Calculated properties

Crystal; System; Theory; Δz of the departing fragment at 114.04 fs [angstrom]; Δz of the departing fragment at 145.39 fs [angstrom]
AlN(0001) with 75% of a monolayer of F, counted per top Al atom; recoil ejection of AlF from the surface, Al at z_top − 1.69 Å (z_top = highest atom), AlF kicked as one unit along the outward normal with its shared ligands, bonded to the surface via 3 Al-N, 1 Al-F and 1 F-Al, A = 1.00 nm², T = 0 K, 13.12 eV recoil, single trajectory, fragment = kicked atoms + ligands that went with them − any that came off; r2SCAN molecular dynamics; 3.53; 4.02